First-principles data

reaction Ta((CH3)3CN)(N(CH3)2)2(NH2)* → Ta((CH3)3CN)(N(CH3)2)2* + NH2* on N-terminated ε-TaN(10-11) by rev-vdW-DF2 (remark: the barrier may be far too high, as the path may not begin at the reactant's lowest pose) -> length of the breaking Ta-N bond in the transition state 3.22 Å, magnitude of the imaginary vibrational wavenumber at the saddle point, slab kept rigid 121 1/cm, net adsorbate charge at the transition state from Bader analysis -0.31 e, zero-point energy correction to the forward activation energy -0.12 eV